Simulation summary

Crystal; Symmetry; Functional; R at λ = 450 nm [%]; R at λ = 550 nm [%]; R at λ = 633 nm [%]; R at λ = 650 nm [%]
Pd2Au5Zn5; C2/m; DFT-r2SCAN; 51; 74; 84; 84
Y3AgIn3Ge2; P-62m; DFT-r2SCAN; 57; 53; 52; 52
MgIn4; I4/m; DFT-r2SCAN; 90; 90; 90; 90
monoclinic Cu2SeS3; Pm, No. 6; DFT-r2SCAN; 24; 14; 27; 33
CaPd5In2; I4/mmm; DFT-r2SCAN; 48; 54; 60; 61
orthorhombic ScPd3Sn2; Cmmm, No. 65; DFT-r2SCAN; 46; 52; 56; 57
La4Y3S8; C2/m; r²SCAN+rVV10; 9; 9; 30; 39
cubic ZrVZn4; F-43m, No. 216; DFT-r2SCAN; 57; 57; 60; 60
orthorhombic ZnGa3Al4; Imm2, No. 44; DFT-r2SCAN; 88; 88; 89; 88
orthorhombic Sr3Rh2Sb3; Cmcm, No. 63; r²SCAN+rVV10; 33; 34; 41; 42
orthorhombic Ba2Zn5Ge3; Ibam, No. 72; DFT-r2SCAN; 54; 52; 49; 48
tetragonal Zr4Cu3P8; P-4m2, No. 115; DFT-r2SCAN; 48; 52; 54; 55